DFT results

Crystal; Case; Theory; Remark; Result
subsurface N interstitial at the Sc-terminated ScSi(010) surface; axes c < a < b, the most weakly bound atom of an adsorbed layer of 10.3 N atoms/nm² (6 per cell), with the others left on the surface, most stable site up to 2.15 Å deep; rev-vdW-DF2; -; "largest displacement of a host atom (in the cell, from all its N atoms together) 0.94 Å; strain energy of the host lattice (in the cell, from all its N atoms together) 4.39 eV"
atomic silicon incorporated interstitially just below the (100)-oriented Cu surface; 1.7 Si/nm², most stable site at a depth of 2.15–4.3 Å; rev-vdW-DF2; metastable, as a structure with a displaced host atom lies over 1 eV lower; "largest displacement of a host atom 0.79 Å; strain energy of the host lattice 2.79 eV"
atomic chlorine on Ru(10-11); Cl at 1.5 at./nm², strongest binding site; rev-vdW-DF2; -; "largest displacement of a host atom 0.06 Å; strain energy of the host lattice 0.06 eV"
atomic sulfur incorporated interstitially just below the (100)-oriented Pd surface; areal sulfur concentration 1.6 nm⁻², lowest-energy configuration with the atom in the first 2.15 Å below the surface; rev-vdW-DF2; a host atom moved far off its site; "largest displacement of a host atom 1.27 Å; strain energy of the host lattice 1.77 eV"